Computed values

According to PBEsol on r²SCAN geometries, Be-for-Ti substitution in amorphous Ti47N33O20 (avg. over sites) (remark: not checked against measurements; a learned potential made the glass) has a site-substitution energy against elemental bulk Be and Ti of 1.94 eV.